Simulation summary

Crystal & Space group & Method & Remark & Energy of mixing from Ge3Sb2Se3Te3 and Ge3Sb2S3Te3 in the Cm structure [meV/atom] \\
\hline
Ge$_{3}$Sb$_{2}$SeS$_{2}$Te$_{3}$ & Cm & DFT-LDA & doubtful: it includes the strain energy of another functional's geometry & -0.312 \\